Simulation summary

Compound & Method & Computed VBM–CBM gap [eV] \\
\hline
half-Heusler ScAuSn & HSE06 & 0.58 \\